Computed values

r2SCAN gives PbTi2SnO6 in Amm2 (remark: with spin-orbit coupling) a ΔE vs. competing phases of 60 meV atom⁻¹.
r2SCAN gives trigonal TlPd2Se3 in P-3m1 a net magnetization of 0.00 μB per atom.
r2SCAN predicts that Y2O2(O2) in P-3m1 has an E_f of -3.11 eV/atom.
r2SCAN gives triclinic Ba2Y2Zn8O13 in P1 a lattice contribution to the thermal conductivity at 300 K, maximized over direction (Boltzmann equation, r2SCAN functional) of 1.86 W m⁻¹ K⁻¹.
r2SCAN gives monoclinic Tb3RhGe3 in C2/m an electron-phonon resistivity at 300 K of 98.3 μΩ cm.
r2SCAN, at 300 K with vibrations predicts that monoclinic Mn(SeO3)2 in P2_1/c has a V(300 K) from r2SCAN with phonon contributions of 14.15 Å³ per atom.
r2SCAN gives the (3 1 1) face of pyrite-type SnO2 a surface energy of 1.55 J/m2.
isotropic Eliashberg theory in r2SCAN gives trigonal Y2ZrN3 in P-3m1 a Tc from the isotropic Eliashberg equations using r2SCAN with any SOC correction applied of 0.9 K.